When a surface Ti atom (bonded to 5 N, and to C of the adsorbate; level with the adsorbate-free surface's top heavy atom) beside intact adsorbed MeCHO on bare TiN(100) (coverage 0.86 per nm²) is calculated with RPBE ΔSCF on r2SCAN+rVV10 geometries (remark: its lab check passed, but had no case like this), the EB(Ti 2p3/2) − EB(substrate Ti 2p3/2) is 0.16 eV. We ran r2SCAN ΔSCF on r2SCAN+rVV10 geometries on a surface Ti atom (bonded to 8 Si, and to Cl and Ti of the adsorbate; level with the adsorbate-free surface's top heavy atom; one of 2 alike) beside reacted TiCl4 (split into Cl3Ti (on Si and Ti) and Cl (on Ti)) on bare C54-TiSi2(001) (coverage 0.64 per nm²) (remark: its lab check passed, but had no case like this; the thin slab distorts; the surface is metastable, as it has a lower form; other products may be lower) and found that its EB(Ti 2p3/2) − EB(substrate Ti 2p3/2) is 0.64 eV, its Ti 2p3/2 CLS in the initial-state approximation, relative to the substrate peak is 0.94 eV and its relaxation contribution to the Ti 2p3/2 chemical shift with respect to the substrate peak is -0.30 eV. We ran r2SCAN ΔSCF on r2SCAN+rVV10 geometries on a surface Ti atom (bonded to 5 O, and to N of the adsorbate; 0.9 Å below the adsorbate-free surface's top heavy atom) beside the adsorbed product of the step SiMe3(NMe2) → SiMe3* + NMe2* on clean (110) face of TiO2 in the rutile structure (at a coverage of 0.87/nm²) (remark: its lab check passed, but had no case like this; the product may have lower forms; less sure for a transition metal in a compound) and found that its EB(Ti 2p3/2) − EB(substrate Ti 2p3/2) is -0.56 eV, its Ti 2p3/2 CLS in the initial-state approximation, relative to the substrate peak is -0.62 eV and its relaxation contribution to the Ti 2p3/2 chemical shift with respect to the substrate peak is 0.06 eV.